crystal & system & functional & remark & result \\
\hline
H interstitial at the coincidence interface between tetragonal WSi2(110) and Ta-terminated TaN(0001) (WC structure) & most stable interstitial site, one solute atom per 0.71 nm², matched at 4:9 surface cells, rotated by 0.2°, TaN strained by 3.1% and 2.3% & r²SCAN & not checked against measurements; an idealized interface, with no sites tried inside the TaN & segregation energy from an interstitial site in bulk WSi2 (negative if bound) -1.48 eV \\
interstitial C segregated to the (112)[1-10] STGB of C11b-structured WSi2 & one solute atom per 0.82 nm² & GGA-PBEsol & not checked against measurements & segregation energy from an interstitial site in bulk WSi2 (negative if bound) (most stable site) -2.31 eV \\